Simulation summary

(11-20)-oriented Si2GeSn surface (R3m), 6.1 Å film, hydrogen-capped by revPBE -> EA 3.22 eV
GaAlSbAs (I2_12_12_1) by PBE -> incompressibility 55 GPa
(010)-oriented Ta2NbC3 surface (Immm), 6.7 Å film by PBE -> γ_surf 1.51 J/m²
(010)-oriented orthorhombic FeB4 surface, 5.3 Å film by r2SCAN+rVV10 (remark: doubtful) -> workfunction 5.76 eV
Mg4As2BrCl (P2/m) by SevenNet-0 (machine-learned potential) -> volume 23.0 Å³/atom
MgSiO3 (R3c), (11-20) surface, 7.3 Å film by PBE -> γ_surf 0.98 J/m²
NaInS2 (R-3m), (11-20) surface, 7.6 Å film by PBEsol -> calculated lowest direct band-gap energy E_dir 2.278 eV
(10-11)-oriented Te-I surface, 11.6 Å film by revTPSS (remark: doubtful: it includes the strain energy of another functional's geometry) -> γ_surf 0.47 J/m²
Si8C7Ge (Pm) by PBE -> D(E) averaged from about 0.4 eV below to about 0.4 eV above E_F 0.075 states/eV per atom
(010)-oriented Ga2AlAs3 surface (Imm2), 12.1 Å film by PBEsol -> γ_surf 0.67 J/m²
NbW3S2Se6 (P1), neutral W vacancy (V_W) (site 1 of 3), 24-atom cell by PBEsol -> D(E) averaged from about 0.4 eV below to about 0.4 eV above E_F 0.464 states/eV per atom
TaGe2 (P3_212), neutral C interstitial (C_i), 27-atom cell by vdW-DF-cx -> D(E) averaged from about 0.4 eV below to about 0.4 eV above E_F 0.321 states/eV per atom
WMoSe4 (P-6m2), neutral W vacancy, 24-atom cell, from the pure elements by PBE (remark: doubtful: it includes the strain energy of another functional's geometry) -> ΔE_f 4.48 eV
2H-AgCoO2 (P63/mmc), neutral Co vacancy, 32-atom cell, from the pure elements by vdW-DF-cx (remark: doubtful: it includes the strain energy of another functional's geometry) -> ΔE_f 3.98 eV
wurtzite AlAs by LDA -> calculated lowest direct band-gap energy E_dir 1.745 eV; vs experiment: AlAs (F-43m): smallest direct gap = 3.0 eV (300 K)
TiSiC2 (Cm), P at the C position (P_C) (site 3 of 10), 1 in 20 by r2SCAN -> ΔE_sub 1.55 eV
(11-20)-oriented Y2Sc2Si3 surface (P-6m2), 11.8 Å film by PBEsol -> γ_surf 1.12 J/m²
Co3Cu (Pm-3m) by TPSS -> magnetization M 1.32 μB per atom
TaWSi4 (C2/m), neutral Ta vacancy, 36-atom cell by PBE -> average outward movement of the atoms coordinating the defect site -0.064 Å, maximum displacement of a host atom from its unrelaxed position 0.108 Å
GaB4P5 (Cm), neutral P on the B site (P_B) (site 4 of 4), 30-atom cell, from the pure elements by PBEsol -> ΔE_f 2.77 eV
(11-20)-oriented SnSi5 surface (P3m1), 4.0 Å film, hydrogen-capped by HSE06 -> calculated lowest direct band-gap energy E_dir 2.803 eV
Al2Ga2P2AsSb (Cm), (010) surface, 10.0 Å film by PBEsol -> γ_surf 0.70 J/m²
TaNb3O8 (Cmmm), N substituting for O (site 2 of 3), 1 in 16 by PBE -> lattice parameter along the a axis 6.926 Å, length of lattice vector b 6.962 Å, cell parameter along the c axis 5.984 Å, average of the 3 shortest interatomic distances from the doping site 2.008 Å, ΔV_atom/V_atom 0.179 %
BiSbSeTe2 (P2/m), atomically thin sheet, 1 layer by PBE+D3(BJ) -> average nearest-neighbor distance 2.992 Å, geometric thickness (center to center of the outermost atoms) 7.217 Å, lattice parameter along the a axis 4.207 Å, length of lattice vector b 7.307 Å
Cs2LiGaHF5 (Cm) by LDA -> volume 15.5 Å³/atom
xenotime-type LuAsO4, neutral Lu vacancy (V_Lu), 48-atom cell by PBE -> calculated largest spacing between adjacent energy levels near the Fermi level 3.733 eV, calculated ε(lowest unoccupied) − ε(highest occupied) 0.000 eV
Sn2GeS2Se3Te, atomically thin sheet by HSE06 (remark: doubtful: this k-mesh is coarse for a metal) -> workfunction 5.39 eV
CrOCl (Pmmn), sheet, 2 layers by r2SCAN+rVV10 -> ionisation energy 6.41 eV
TiMo6 (P-1), neutral C interstitial (C_i), 28-atom cell by r2SCAN -> maximum displacement of a host atom from its unrelaxed position 0.357 Å
ScInN2 (Pmm2) by r2SCAN -> ΔH_f -1.05 eV atom⁻¹
Cd3SnTe4 (P4/mmm), Bi at the Sn position (Bi_Sn), 1 in 4 by PBE (remark: doubtful) -> D(E) averaged from about 0.4 eV below to about 0.4 eV above E_F 0.205 states/eV per atom
PtPdGeSi (P2_1/m) by PBEsol -> D(E) averaged from about 0.2 eV below to about 0.2 eV above E_F 0.260 states/eV per atom